Q: What does BEEF-vdW, on RPBE's structures give for the (10-12) surface of ScOs2 in P63/mmc?
A: The BEEF-vdW oxygen adsorption energy E_ads is -1.74 eV, the BEEF-vdW nitrogen adsorption energy E_ads is -1.38 eV and the BEEF-vdW adsorption energy of N relative to that of O is 0.36 eV.

Q: What does BEEF-vdW, on RPBE's structures give for the (101) surface of Pt₃Ge in I4/mcm, No. 140?
A: The BEEF-vdW oxygen adsorption energy E_ads is 1.26 eV, the CO adsorption energy (BEEF-vdW) is -1.53 eV and the BEEF-vdW adsorption energy of O relative to that of CO is 2.79 eV.

Task: estimate the BEEF-vdW, on RPBE's structures result for the (131) surface of C54 TiSi₂ (slab: large).
Answer: BEEF-vdW oxygen adsorption energy E_ads -1.79 eV

Task: estimate the BEEF-vdW, on RPBE's structures result for the (100) surface of Rb₂Ir₃O₈ in C2/m, No. 12 (remark: relaxed again into space group P-1).
Answer: BEEF-vdW oxygen adsorption energy E_ads 2.54 eV

Task: estimate the BEEF-vdW, on RPBE's structures result for the (010) surface of CrB-type LaGa in Cmcm, No. 63.
Answer: BEEF-vdW oxygen adsorption energy E_ads -1.92 eV

Q: What does BEEF-vdW, on RPBE's structures give for the (11-21) surface of Co6Si2B in P-62m?
A: The BEEF-vdW oxygen adsorption energy E_ads is -0.95 eV.

Task: estimate the BEEF-vdW, on RPBE's structures result for the (001) surface of CaScSb in P4/nmm (slab: large).
Answer: BEEF-vdW oxygen adsorption energy E_ads -0.84 eV

Task: estimate the BEEF-vdW, on RPBE's structures result for the (101) surface of Pt₆GaGe in I4̄2m, No. 121.
Answer: BEEF-vdW oxygen adsorption energy E_ads 1.17 eV, CO adsorption energy (BEEF-vdW) -1.56 eV and BEEF-vdW adsorption energy of O relative to that of CO 2.73 eV

Q: What does BEEF-vdW, on RPBE's structures give for the (111) surface of Zr₄Ni₂N in Fd3̄m, No. 227?
A: The BEEF-vdW oxygen adsorption energy E_ads is -3.03 eV.

Task: estimate the BEEF-vdW, on RPBE's structures result for the (001) surface of Pt2Ge in I4/mmm.
Answer: BEEF-vdW oxygen adsorption energy E_ads 1.45 eV, CO adsorption energy (BEEF-vdW) -0.99 eV and BEEF-vdW adsorption energy of O relative to that of CO 2.44 eV

Task: estimate the BEEF-vdW, on RPBE's structures result for the (111) surface of Ta₄BeB₃ in Pmm2, No. 25 (slab: large).
Answer: BEEF-vdW oxygen adsorption energy E_ads -2.74 eV

Q: What does BEEF-vdW, on RPBE's structures give for the (001) surface of Ti4TaN4 in I4/m?
A: The BEEF-vdW oxygen adsorption energy E_ads is -2.19 eV.

Task: estimate the BEEF-vdW, on RPBE's structures result for the (110) surface of Ti6CN2 in P42/mnm.
Answer: BEEF-vdW oxygen adsorption energy E_ads -3.28 eV

Q: What does BEEF-vdW, on RPBE's structures give for the (011) surface of Sc4Si2N in Immm (slab: large)?
A: The BEEF-vdW oxygen adsorption energy E_ads is -3.02 eV.

Q: What does BEEF-vdW, on RPBE's structures give for the (10-11) surface of AlB2-type TaB2 in P6/mmm?
A: The BEEF-vdW oxygen adsorption energy E_ads is -1.49 eV.

Task: estimate the BEEF-vdW, on RPBE's structures result for the (010) surface of Sc₅GeSe₅ in C2/m, No. 12.
Answer: BEEF-vdW oxygen adsorption energy E_ads -0.70 eV